First-principles data

Q: What does ωB97M-V/SMD//B3LYP-D4 give for the aqueous cleavage of the Si-O bond of Si(OSi(OH)3)F2-OSi(OH)3 (a cluster model of SiO2) by acid hydrolysis with H3O⁺ (3 further explicit waters, etchant at 1 mol/L, associative path) (remark: this method missed its lab check; probably too high, as the hydronium must stay beside the bond)?
A: The Gibbs energy ΔG at 25 °C of the third intermediate (an adduct) referenced to infinitely separated reactants is 71.0 kJ/mol, the G(TS4) − G(separated reactants) for Si-O cleavage at 25 °C is 73.5 kJ/mol and the ΔG(separated reactants → product complex) at 25 °C is 51.7 kJ/mol.

Task: estimate the LC-ωPBE-D3(BJ)/SMD//B3LYP-D4 result for Zr-O bond scission by aqueous HF₂⁻ in Zr(OSiH₃)₂(OH)-OSiH₃ (a model cluster for Zr silicate) (3 further explicit waters, etchant at 1 mol/L, a path on which the metal first binds the new group) (remark: this method missed its lab check; includes the metal's uptake of water; the metal may hold too few waters; forms with a further bridge, which can be much lower, were left out).
Answer: G(INT3) − G(separated reactants) at 25 °C with the bond intact and a new non-water group bound to the metal -69.6 kJ/mol, G(TS4) − G(separated reactants) for Zr-O cleavage at 25 °C -36.4 kJ/mol and ΔG(separated reactants → product complex) at 25 °C -67.1 kJ/mol

Task: estimate the PBE0-D3(BJ)/SMD//B3LYP-D4 result for the aqueous cleavage of the Si-N bond of Si(NH2)2(OH)-NHSiH3 (a cluster model of silicon nitride) by HF (6 further explicit waters, etchant at 1 mol/L, associative path) (remark: this method missed its lab check).
Answer: Gibbs energy ΔG at 25 °C of the third intermediate (an adduct) referenced to infinitely separated reactants -47.4 kJ/mol, free energy ΔG at 25 °C of transition state 4 (formation of the Si-F bond) relative to the free reactants -6.1 kJ/mol, ΔG(INT4) vs. separated reactants (adduct, 25 °C) -54.5 kJ/mol, Gibbs energy change from the isolated reactants to the fifth transition state (H transfer) at 25 °C -28.5 kJ/mol, free energy of intermediate 5 (adduct) at 25 °C with respect to the separated reactants -29.3 kJ/mol and INT6 adduct free energy at 25 °C referenced to infinitely separated reactants -24.7 kJ/mol

Q: What does ωB97M-V/SMD//B3LYP-D4 give for aqueous Si-O scission with HF as the etching species (SiF₃-OSi(OH)₃ cluster for SiO₂) (6 further explicit waters, etchant at 1 mol/L, associative path) (remark: this method missed its lab check)?
A: The Gibbs energy ΔG at 25 °C of the third intermediate (an adduct) referenced to infinitely separated reactants is -18.1 kJ/mol, the ΔG(TS4) vs. separated reactants (Si-O breaks, H transfer, 25 °C) is 7.1 kJ/mol and the ΔG(separated reactants → product complex) at 25 °C is -2.4 kJ/mol.

Task: estimate the PBE0-D3(BJ)/SMD//B3LYP-D4 result for the aqueous cleavage of the Hf-O bond of Hf(OH)3-OTi(OH)3 (a cluster model of doped or mixed HfO2) by H2O2 (keeping its O-O bond) (3 further explicit waters, etchant at 1 mol/L, a path on which the metal first binds the new group) (remark: this method missed its lab check; includes the metal's uptake of water; the metal may hold too few waters; forms with a further bridge, which can be much lower, were left out).
Answer: G(INT3) − G(separated reactants) at 25 °C with the bond intact and a new non-water group bound to the metal -29.7 kJ/mol, G(TS4) − G(separated reactants) for Hf-O cleavage at 25 °C 3.8 kJ/mol and ΔG(separated reactants → product complex) at 25 °C -23.6 kJ/mol

Task: estimate the PBE0-D3(BJ)/SMD//B3LYP-D4 result for acidic Ge–O hydrolysis (cluster: Ge(OH)₃-OGe(OH)₃, model for: GeO₂, etchant: aq. H₃O⁺) (6 further explicit waters, etchant at 1 mol/L, associative path) (remark: this method missed its lab check; probably too high, as the hydronium must stay beside the bond).
Answer: Gibbs energy ΔG at 25 °C of the third intermediate (an adduct) referenced to infinitely separated reactants 38.9 kJ/mol, G(TS4) − G(separated reactants) for Ge-O cleavage at 25 °C 41.9 kJ/mol and ΔG(separated reactants → product complex) at 25 °C 9.6 kJ/mol

Q: What does PBE0-D3(BJ)/SMD//B3LYP-D4 give for the Si–N bond-breaking reaction between HF₂⁻ and a cluster mimicking silicon nitride (Si(NH₂)₂(OH)-NHSiH₃) under aqueous conditions (1 further explicit water, etchant at 1 mol/L, associative path) (remark: this method missed its lab check; with so few waters the separated reactants lie too high, so the etchant seems too reactive)?
A: The Gibbs energy ΔG at 25 °C of the third intermediate (an adduct) referenced to infinitely separated reactants is 47.2 kJ/mol, the G(TS4) − G(separated reactants) for Si-N cleavage at 25 °C is 50.0 kJ/mol and the ΔG(separated reactants → product complex) at 25 °C is -23.1 kJ/mol.

Task: estimate the ωB97M-V/SMD//B3LYP-D4 result for the aqueous cleavage of the Si-N bond of Si(OH)2F-NHSiH3 (a cluster model of silicon nitride) by HF with H3PO4 (3 further explicit waters, etchant at 1 mol/L, its parts already together, associative path) (remark: this method missed its lab check).
Answer: Gibbs energy ΔG at 25 °C of the third intermediate (an adduct) referenced to infinitely separated reactants -17.7 kJ/mol, G(TS4) − G(separated reactants) for Si-N cleavage at 25 °C -4.5 kJ/mol and ΔG(separated reactants → product complex) at 25 °C -47.9 kJ/mol

Task: estimate the LC-ωPBE-D3(BJ)/SMD//B3LYP-D4 result for Ti-O bond scission by aqueous HF₂⁻ in Ti(OSiH₃)₂(OH)-OSiH₃ (a model cluster for Ti silicate) (3 further explicit waters, etchant at 1 mol/L, a path on which the metal first binds the new group) (remark: this method missed its lab check; includes the metal's uptake of water; the metal may hold too few waters; forms with a further bridge, which can be much lower, were left out).
Answer: G(INT3) − G(separated reactants) at 25 °C with the bond intact and a new non-water group bound to the metal -16.2 kJ/mol and ΔG(separated reactants → product complex) at 25 °C -20.3 kJ/mol

Q: What does LC-ωPBE-D3(BJ)/SMD//B3LYP-D4 give for Si-Ge bond breaking by H2O in the water-solvated Si(OH)₃-Ge(GeH₃)₃ cluster model of SiGe (3 further explicit waters, in pure water, associative path) (remark: this method missed its lab check)?
A: The Gibbs free energy of intermediate 3 (bond cleaved, new group on the central atom) relative to the separated reactants at 25 °C is 56.0 kJ/mol, the ΔG_TS4 relative to the sum of the isolated reactants (H transfer, T = 25 °C) is 54.4 kJ/mol and the ΔG(separated reactants → product complex) at 25 °C is -72.8 kJ/mol.

Q: What does r²SCAN-D4/SMD//B3LYP-D4 give for the aqueous cleavage of the Si-N bond of Si(OSiH3)(NH2)2-NHSiH3 (a cluster model of silicon oxynitride) by two HF (3 further explicit waters, etchant at 1 mol/L, its parts already together, associative path) (remark: this method missed its lab check)?
A: The Gibbs energy ΔG at 25 °C of the third intermediate (an adduct) referenced to infinitely separated reactants is -65.7 kJ/mol, the Gibbs free energy of the fourth transition state (2 H transfers) relative to the separated reactants at 25 °C is -56.8 kJ/mol, the ΔG(INT4) vs. separated reactants (adduct, 25 °C) is -75.6 kJ/mol, the relative Gibbs free energy of TS5 (2 H transfers, 25 °C, separated reactants = 0) is -63.0 kJ/mol, the free energy of intermediate 5 (adduct) at 25 °C with respect to the separated reactants is -88.8 kJ/mol and the ΔG(TS6, Si–N cleavage) vs. separated reactants at 25 °C is -74.4 kJ/mol.

Q: What does ωB97M-V/SMD//B3LYP-D4 give for the cleavage of the Si–N bond in the oxynitride cluster model Si(OSiH₃)₂(NH₂)–NHSiH₃ of silicon oxynitride by F⁻ and NH₄⁺ in water (3 further explicit waters, etchant at 1 mol/L, its parts already together, associative path) (remark: this method missed its lab check)?
A: The Gibbs energy ΔG at 25 °C of the third intermediate (an adduct) referenced to infinitely separated reactants is 24.1 kJ/mol, the ΔG_TS4 relative to the sum of the isolated reactants (H transfer, T = 25 °C) is 27.6 kJ/mol, the ΔG(INT4) vs. separated reactants (adduct, 25 °C) is 19.6 kJ/mol, the Gibbs energy change from the isolated reactants to the fifth transition state (H transfer) at 25 °C is 22.9 kJ/mol, the free energy of intermediate 5 (adduct) at 25 °C with respect to the separated reactants is -10.5 kJ/mol and the ΔG(TS6, Si–N cleavage) vs. separated reactants at 25 °C is 2.7 kJ/mol.

Q: What does LC-ωPBE-D3(BJ)/SMD//B3LYP-D4 give for the aqueous cleavage of the Si-O bond of Si(OSiH3)2F-OSiH3 (a cluster model of SiO2) by water (helped by H3PO4) (3 further explicit waters, etchant at 1 mol/L, associative path) (remark: this method missed its lab check)?
A: The Gibbs energy ΔG at 25 °C of the third intermediate (an adduct) referenced to infinitely separated reactants is 50.7 kJ/mol.

Task: estimate the ωB97M-V/SMD//B3LYP-D4 result for the aqueous cleavage of the Si-O bond of Si(NH2)3-OSiH3 (a cluster model of silicon oxynitride) by HO2⁻ (keeping its O-O bond) (3 further explicit waters, etchant at 1 mol/L, associative path) (remark: this method missed its lab check).
Answer: Gibbs energy ΔG at 25 °C of the third intermediate (an adduct) referenced to infinitely separated reactants 17.1 kJ/mol, G(TS4) − G(separated reactants) for Si-O cleavage at 25 °C 54.9 kJ/mol and ΔG(separated reactants → product complex) at 25 °C 6.2 kJ/mol